With r2SCAN+rVV10, we obtain for Th₂Ni₂I [P6₃/mmc, no. 194] a total magnetic moment per atom of 0.00 μ_B/atom.

With PBE, we obtain for CuBC₄N₄ [P4̄3m, no. 215] a total magnetic moment per atom of 0.00 μ_B/atom.

With r2SCAN, we obtain for K₂(N₃)Br [P4/mbm, no. 127] a total magnetic moment per atom of 0.00 μ_B/atom.

Calculations on Ni₃Sc₂S₆ [P3̄1m, no. 162] with r2SCAN yield a total magnetic moment per atom of 0.00 μ_B/atom.

With r2SCAN, we obtain for TiNbIr₃Zn [P4/nmm, no. 129] a total magnetic moment per atom of 0.00 μ_B/atom.

With r2SCAN, we obtain for KAuF₆ [R3̄m, no. 166] a total magnetic moment per atom of 0.00 μ_B/atom.

With r2SCAN+D4, we obtain for AuI₂ [C2/m, no. 12] a total magnetic moment per atom of 0.00 μ_B/atom.

Calculations on BaOsCl₆ [P1̄, no. 2] with r2SCAN+rVV10 yield a total magnetic moment per atom of 0.00 μ_B/atom.